Relaxed structures from a DFT study of CH3CH2OH adsorbed on Rh(111) precovered with 9.9 F per nm²

They can include metastable forms and reference structures, such as a clean host or a free molecule. Learned potentials proposed many of the starting structures, and made any amorphous part.

A slab (C2F10H6ORh64), relaxed in rev-vdW-DF2 with the first 32 atoms held:
83
Lattice="10.7803 0 0 -5.3901 9.336 0 0 0 25" pbc="T T F"
Rh 0 1.556 6
Rh 2.695 1.556 6
Rh 5.39 1.556 6
Rh 8.085 1.556 6
Rh -1.347 3.89 6
Rh 1.347 3.89 6
Rh 4.043 3.89 6
Rh 6.738 3.89 6
Rh -2.695 6.224 6
Rh 0 6.224 6
Rh 2.695 6.224 6
Rh 5.39 6.224 6
Rh -4.043 8.558 6
Rh -1.348 8.558 6
Rh 1.348 8.558 6
Rh 4.043 8.558 6
Rh 1.347 0.778 8.2
Rh 4.043 0.778 8.2
Rh 6.738 0.778 8.2
Rh 9.433 0.778 8.2
Rh 0 3.112 8.2
Rh 2.695 3.112 8.2
Rh 5.39 3.112 8.2
Rh 8.085 3.112 8.2
Rh -1.347 5.446 8.2
Rh 1.347 5.446 8.2
Rh 4.043 5.446 8.2
Rh 6.738 5.446 8.2
Rh -2.695 7.78 8.2
Rh 0 7.78 8.2
Rh 2.695 7.78 8.2
Rh 5.39 7.78 8.2
Rh -0.001 0.015 10.342
Rh 5.375 0.004 10.333
Rh 2.691 4.668 10.344
Rh 2.683 0.007 10.435
Rh 4.036 2.338 10.443
Rh 6.753 2.339 10.374
Rh -1.345 2.357 10.364
Rh 1.329 2.357 10.427
Rh -0.01 4.693 10.392
Rh 5.37 4.672 10.419
Rh 8.07 4.682 10.398
Rh -1.376 6.991 10.354
Rh 1.338 7.019 10.374
Rh 4.017 7.013 10.405
Rh 6.703 7.017 10.427
Rh 2.703 9.331 10.367
Rh 5.422 1.516 12.517
Rh -0.018 1.602 12.522
Rh 8.098 1.59 12.479
Rh 1.335 3.919 12.526
Rh 6.748 3.867 12.532
Rh -2.711 6.216 12.541
Rh -0.052 6.236 12.502
Rh 2.659 6.238 12.518
Rh 5.396 6.187 12.547
Rh -1.34 8.522 12.523
Rh -4.019 8.566 12.546
Rh 1.349 8.569 12.506
Rh 3.993 8.553 12.528
Rh 2.742 1.532 12.591
Rh 4.084 3.838 12.591
Rh -1.332 3.901 12.598
F 9.434 0.934 14.102
F 5.318 7.798 14.073
F 1.758 0.511 14.195
F 6.368 0.633 14.158
F 3.33 2.734 14.233
F 1.678 5.237 14.154
F 4.443 5.238 14.158
F -0.404 7.537 14.162
F 6.765 3.677 14.507
F -2.843 6.302 14.457
O -1.552 3.723 14.652
H 8.225 3.804 14.806
H 0.989 3.076 15.365
H -0.345 5.25 15.425
C -0.768 4.292 15.753
C 0.285 3.299 16.18
H -0.171 2.358 16.517
H -1.498 4.498 16.55
H 0.875 3.727 17.004

A slab (C2F10H6ORh64), relaxed in rev-vdW-DF2 with the first 32 atoms held:
83
Lattice="10.7803 0 0 -5.3901 9.336 0 0 0 25" pbc="T T F"
Rh 0 1.556 6
Rh 2.695 1.556 6
Rh 5.39 1.556 6
Rh 8.085 1.556 6
Rh -1.347 3.89 6
Rh 1.347 3.89 6
Rh 4.043 3.89 6
Rh 6.738 3.89 6
Rh -2.695 6.224 6
Rh 0 6.224 6
Rh 2.695 6.224 6
Rh 5.39 6.224 6
Rh -4.043 8.558 6
Rh -1.348 8.558 6
Rh 1.348 8.558 6
Rh 4.043 8.558 6
Rh 1.347 0.778 8.2
Rh 4.043 0.778 8.2
Rh 6.738 0.778 8.2
Rh 9.433 0.778 8.2
Rh 0 3.112 8.2
Rh 2.695 3.112 8.2
Rh 5.39 3.112 8.2
Rh 8.085 3.112 8.2
Rh -1.347 5.446 8.2
Rh 1.347 5.446 8.2
Rh 4.043 5.446 8.2
Rh 6.738 5.446 8.2
Rh -2.695 7.78 8.2
Rh 0 7.78 8.2
Rh 2.695 7.78 8.2
Rh 5.39 7.78 8.2
Rh -2.686 4.671 10.342
Rh -4.044 7.005 10.348
Rh 2.671 0.018 10.371
Rh 8.099 0.015 10.408
Rh 10.775 0.001 10.421
Rh -1.336 2.35 10.399
Rh 1.355 2.345 10.394
Rh 4.048 2.349 10.409
Rh 6.734 2.357 10.371
Rh 0.013 4.656 10.354
Rh 2.69 4.687 10.389
Rh 5.41 4.678 10.4
Rh -1.36 6.991 10.362
Rh 4.05 6.999 10.364
Rh -0.004 9.316 10.388
Rh 1.356 7.008 10.453
Rh 2.712 1.578 12.533
Rh 5.362 1.554 12.521
Rh 8.1 1.57 12.519
Rh -1.313 3.897 12.511
Rh 1.345 3.882 12.533
Rh 4.049 3.864 12.539
Rh -2.696 6.22 12.47
Rh -0.013 6.203 12.537
Rh 5.383 6.237 12.498
Rh -4.004 8.603 12.54
Rh -1.365 8.553 12.506
Rh 4.026 8.617 12.54
Rh -0.002 1.568 12.603
Rh 6.731 3.843 12.56
Rh 2.667 6.178 12.572
Rh 1.243 8.575 12.582
F -1.034 5.312 14.15
F 6.81 5.413 14.084
F 2.589 7.811 14.106
F 5.339 7.849 14.085
F 5.946 0.51 14.217
F 7.704 2.711 14.195
F 3.792 5.116 14.162
F -2.517 8.169 14.166
F 2.737 1.606 14.509
F 1.307 3.986 14.455
O 0.238 1.377 14.659
H 1.22 1.581 14.817
H -0.69 3.049 15.518
H 9.212 1.483 15.63
C -0.59 1.972 15.714
C 0.079 1.703 17.044
H 1.061 2.194 17.097
H 0.201 0.625 17.214
H -0.552 2.116 17.845

A slab (C2F10H6ORh64), relaxed in rev-vdW-DF2 with the first 32 atoms held:
83
Lattice="10.7803 0 0 -5.3901 9.336 0 0 0 25" pbc="T T F"
Rh 0 1.556 6
Rh 2.695 1.556 6
Rh 5.39 1.556 6
Rh 8.085 1.556 6
Rh -1.347 3.89 6
Rh 1.347 3.89 6
Rh 4.043 3.89 6
Rh 6.738 3.89 6
Rh -2.695 6.224 6
Rh 0 6.224 6
Rh 2.695 6.224 6
Rh 5.39 6.224 6
Rh -4.043 8.558 6
Rh -1.348 8.558 6
Rh 1.348 8.558 6
Rh 4.043 8.558 6
Rh 1.347 0.778 8.2
Rh 4.043 0.778 8.2
Rh 6.738 0.778 8.2
Rh 9.433 0.778 8.2
Rh 0 3.112 8.2
Rh 2.695 3.112 8.2
Rh 5.39 3.112 8.2
Rh 8.085 3.112 8.2
Rh -1.347 5.446 8.2
Rh 1.347 5.446 8.2
Rh 4.043 5.446 8.2
Rh 6.738 5.446 8.2
Rh -2.695 7.78 8.2
Rh 0 7.78 8.2
Rh 2.695 7.78 8.2
Rh 5.39 7.78 8.2
Rh 10.775 0 10.335
Rh -0.011 9.333 10.333
Rh 2.698 9.333 10.341
Rh -1.341 2.345 10.402
Rh 1.347 2.343 10.39
Rh 4.039 2.337 10.409
Rh 6.738 2.338 10.404
Rh -2.695 4.685 10.403
Rh -0.003 4.705 10.394
Rh 2.701 4.692 10.4
Rh 5.39 4.683 10.422
Rh -4.036 7.008 10.384
Rh -1.352 7.016 10.405
Rh 1.348 7.018 10.404
Rh 4.04 7.02 10.392
Rh -2.719 9.326 10.37
Rh 0.007 1.6 12.509
Rh 2.685 1.595 12.513
Rh 5.385 1.575 12.522
Rh 8.091 1.583 12.502
Rh -2.681 6.228 12.549
Rh 2.702 6.245 12.549
Rh 5.393 6.219 12.534
Rh 0.006 6.264 12.534
Rh -4.042 8.531 12.539
Rh -1.359 8.562 12.516
Rh 1.341 8.566 12.515
Rh 4.015 8.564 12.509
Rh -1.33 3.906 12.579
Rh 1.339 3.922 12.55
Rh 4.04 3.904 12.557
Rh 6.737 3.895 12.555
F 4.002 0.545 14.116
F 6.673 0.634 14.095
F 9.363 0.672 14.089
F 1.323 0.935 14.107
F 5.599 7.501 14.145
F 0.045 6.742 14.406
F 3.883 3.696 14.458
F 6.83 3.749 14.526
H 1.178 4.433 14.489
F -2.706 6.31 14.464
F 2.809 6.433 14.45
O -1.468 3.61 14.647
H 8.32 3.756 14.835
H 1.021 2.783 15.305
C 0.826 3.857 15.401
C -0.616 4.178 15.687
H -0.804 5.257 15.75
H 1.492 4.28 16.168
H -0.935 3.684 16.62

A slab (C2F10H6ORh64), relaxed in rev-vdW-DF2 with the first 32 atoms held:
83
Lattice="10.7803 0 0 -5.3901 9.336 0 0 0 25" pbc="T T F"
Rh 0 1.556 6
Rh 2.695 1.556 6
Rh 5.39 1.556 6
Rh 8.085 1.556 6
Rh -1.347 3.89 6
Rh 1.347 3.89 6
Rh 4.043 3.89 6
Rh 6.738 3.89 6
Rh -2.695 6.224 6
Rh 0 6.224 6
Rh 2.695 6.224 6
Rh 5.39 6.224 6
Rh -4.043 8.558 6
Rh -1.348 8.558 6
Rh 1.348 8.558 6
Rh 4.043 8.558 6
Rh 1.347 0.778 8.2
Rh 4.043 0.778 8.2
Rh 6.738 0.778 8.2
Rh 9.433 0.778 8.2
Rh 0 3.112 8.2
Rh 2.695 3.112 8.2
Rh 5.39 3.112 8.2
Rh 8.085 3.112 8.2
Rh -1.347 5.446 8.2
Rh 1.347 5.446 8.2
Rh 4.043 5.446 8.2
Rh 6.738 5.446 8.2
Rh -2.695 7.78 8.2
Rh 0 7.78 8.2
Rh 2.695 7.78 8.2
Rh 5.39 7.78 8.2
Rh 6.743 2.325 10.337
Rh 2.7 0.027 10.392
Rh 5.391 0.002 10.419
Rh -1.33 2.335 10.378
Rh 1.35 2.342 10.364
Rh 4.03 2.323 10.356
Rh -0.023 4.667 10.376
Rh 2.675 4.671 10.389
Rh 5.363 4.661 10.383
Rh 8.064 4.669 10.396
Rh -4.038 7.017 10.4
Rh -1.374 7.014 10.393
Rh 1.323 6.994 10.416
Rh 4.029 6.994 10.412
Rh 2.684 9.322 10.41
Rh 5.377 9.327 10.35
Rh 0.009 1.538 12.501
Rh 8.125 1.546 12.512
Rh 5.449 1.559 12.525
Rh 1.31 3.911 12.52
Rh 4.026 3.89 12.52
Rh 6.722 3.851 12.502
Rh -0.015 6.237 12.516
Rh 5.388 6.212 12.537
Rh 4.033 8.546 12.536
Rh -4.056 8.575 12.513
Rh -1.343 8.588 12.547
Rh 2.753 1.588 12.556
Rh -1.342 3.834 12.555
Rh 2.702 6.205 12.55
Rh -2.741 6.276 12.588
Rh 1.351 8.572 12.596
F 1.14 0.656 14.095
F -1.287 5.657 14.106
F 8.792 2.551 14.208
F 3.4 2.785 14.178
F 6.046 2.794 14.175
F 6.55 6.146 14.225
F 0.905 3.816 14.391
F 2.69 6.202 14.519
F -1.521 8.688 14.458
F 4.112 8.652 14.456
O 1.293 8.278 14.636
H 1.957 7.534 14.829
H 5.855 0.631 15.456
H 7.656 0.565 15.534
C 1.334 9.33 15.66
C 1.246 8.668 17.016
H 0.317 8.089 17.108
H 2.108 8.01 17.196
H 6.641 0.115 17.789

A slab (C2F10H6ORh64), relaxed in rev-vdW-DF2 with the first 32 atoms held:
83
Lattice="10.7803 0 0 -5.3901 9.336 0 0 0 25" pbc="T T F"
Rh 0 1.556 6
Rh 2.695 1.556 6
Rh 5.39 1.556 6
Rh 8.085 1.556 6
Rh -1.347 3.89 6
Rh 1.347 3.89 6
Rh 4.043 3.89 6
Rh 6.738 3.89 6
Rh -2.695 6.224 6
Rh 0 6.224 6
Rh 2.695 6.224 6
Rh 5.39 6.224 6
Rh -4.043 8.558 6
Rh -1.348 8.558 6
Rh 1.348 8.558 6
Rh 4.043 8.558 6
Rh 1.347 0.778 8.2
Rh 4.043 0.778 8.2
Rh 6.738 0.778 8.2
Rh 9.433 0.778 8.2
Rh 0 3.112 8.2
Rh 2.695 3.112 8.2
Rh 5.39 3.112 8.2
Rh 8.085 3.112 8.2
Rh -1.347 5.446 8.2
Rh 1.347 5.446 8.2
Rh 4.043 5.446 8.2
Rh 6.738 5.446 8.2
Rh -2.695 7.78 8.2
Rh 0 7.78 8.2
Rh 2.695 7.78 8.2
Rh 5.39 7.78 8.2
Rh 4.043 7.001 10.34
Rh 8.1 -0.001 10.371
Rh 10.77 0.014 10.386
Rh -1.346 2.348 10.425
Rh 1.346 2.339 10.423
Rh 4.046 2.339 10.423
Rh 6.742 2.355 10.352
Rh -2.689 4.67 10.406
Rh -0.007 4.669 10.425
Rh 2.682 4.674 10.39
Rh 5.394 4.683 10.375
Rh -1.371 6.988 10.354
Rh 1.346 6.995 10.355
Rh 6.721 6.991 10.384
Rh -2.699 9.333 10.421
Rh 0.005 9.332 10.362
Rh 5.403 1.567 12.529
Rh 8.07 1.574 12.525
Rh 4.048 3.877 12.526
Rh 6.727 3.89 12.523
Rh -2.711 6.234 12.53
Rh -0.031 6.229 12.529
Rh 2.658 6.216 12.51
Rh 5.394 6.199 12.54
Rh -1.36 8.543 12.529
Rh -4.028 8.575 12.523
Rh 1.337 8.558 12.467
Rh 4.045 8.591 12.528
Rh 2.733 1.54 12.56
Rh -0.01 1.568 12.558
Rh -1.35 3.903 12.629
Rh 1.35 3.898 12.55
F 6.733 1.123 14.137
F 4.236 5.191 14.13
F -0.33 7.595 14.144
F 2.629 7.705 14.085
F 5.507 7.913 14.088
F 1.54 4.085 14.448
F -2.871 6.435 14.433
F -0.148 1.381 14.455
F 2.911 1.399 14.462
F 6.676 3.853 14.498
O -1.628 3.824 14.679
H 8.142 3.854 14.8
H -0.117 5.087 15.357
C -0.983 4.57 15.781
H -1.716 5.31 16.125
H 0.166 2.871 16.456
C -0.567 3.586 16.849
H -1.433 3.037 17.245
H -0.108 4.149 17.677
